C2Cl4N3P [Cmcm] (at 1.5 GPa) was studied in evGW0@r2SCAN, where its computed E_gap equals 6.4 eV.
Ti₂NbSb [#40] was studied in PET-OMat-S (machine-learned potential), where its formation energy equals -0.4 eV atom⁻¹.
BaZrO₃ [#140] (applied [100]–[001] shear of +4.5%) was studied in HSE, where its optical absorption threshold at 10 per micron equals 5.392 eV, its reflectance (589 nm) equals 13.30 %, its refractive index at a wavelength of 589 nm equals 2.148, its imaginary part of the refractive index at 589 nm equals 0.000, its refractive index at a wavelength of 193 nm equals 2.781 and its imaginary part of the refractive index at 193 nm equals 0.596.
Within GGA-PBEsol, Ga₂Al₂NAs₃ [#115] ((001) in-plane biaxial strain of +1.5%) is found to have a cell volume per atom of 20 Å³ per atom.
Within WC, BaRhIrSn2 [I-4m2] (+2.4% biaxial strain in the (100) plane) is found to have a computed E_gap of 0.0 eV.
In the lab, WO2 (P21/c) shows a formation enthalpy of -134 kcal/mol, or -1.94 eV/atom. WO₂ [#160] was studied in r2SCAN+rVV10 (remark: doubtful: it includes the strain energy of another functional's geometry), where its formation energy equals -2.1 eV atom⁻¹.
Within HSE, Fr₃YLu₂S₆ [#12] (under 4 GPa pressure) (remark: doubtful) is found to have an average electron effective mass of 0.40 m_e.
Within LDA, NbW₆ [#12] is found to have a density of states N(E) averaged over approximately E_F ± 0.2 eV of 0.392 states/eV per atom.
BaSrHfS₄ [#65] ((001) biaxial strain, ε_∥ = +1%, ε_⊥ = 0) was studied in M08-HX, where its computed E_gap equals 4.0 eV.
B2 NiMn (+1% strain applied along the [001] axis) was studied in WC, where its density of states N(E) averaged over approximately E_F ± 0.2 eV equals 0.800 states/eV per atom, its average v_F equals 3.220 10⁵ m/s, its spin polarization ratio near the Fermi energy equals -62.41 % and its highest spin magnetic moment among all atomic sites equals 3.327 μ_B.
RhAlCu2 [Pmm2] was studied in optB88-vdW (remark: doubtful: it includes the strain energy of another functional's geometry), where its formation energy equals -0.3 eV atom⁻¹.
Within SevenNet-0 (machine-learned potential), Hf5ZrC2 [C2] is found to have a formation energy of -0.5 eV atom⁻¹.